Calculated properties

compound & space group & system & theory & remark & surface energy [J/m2] \\
\hline
(10$\bar{1}$0) Fe$_{3}$Hf$_{2}$Sn surface & P6$_{3}$/mmc, #194 & slab thickness = 4.4 Å & MS-B86bl & doubtful: it includes the strain energy of another functional's geometry & 2.29 \\
(110) TiVZn$_{4}$ surface & P4/mmm, #123 & slab thickness = 9.6 Å & WC & doubtful: it includes the strain energy of another functional's geometry & 2.09 \\
In3Al2AsSb4 & I-4m2 & (100) surface, 4.5 Å film & WC & doubtful: it includes the strain energy of another functional's geometry & 0.46 \\
(110) Au$_{4}$Ga$_{2}$Y$_{3}$ surface & C2/m, #12 & slab thickness = 8.2 Å & r²SCAN+SOC & doubtful: it includes the strain energy of another functional's geometry & 1.42 \\
(010) GeSi$_{3}$W$_{2}$ surface & Amm2, #38 & slab thickness = 4.6 Å & DFT (r2SCAN) & - & 2.16 \\
(010) Ag$_{5}$Au$_{7}$ surface & C2/m, #12 & slab thickness = 8.6 Å & DFT (PBEsol) & - & 1.27 \\
(110) GaMgSc surface & F$\bar{4}$3m, #216 & slab thickness = 6.8 Å & hybrid DFT (HSE06) & doubtful: it includes the strain energy of another functional's geometry & 1.14 \\
(110) Al$_{3}$V$_{2}$ surface & P4/m, #83 & slab thickness = 8.5 Å & optB86b-vdW & doubtful: it includes the strain energy of another functional's geometry & 2.33 \\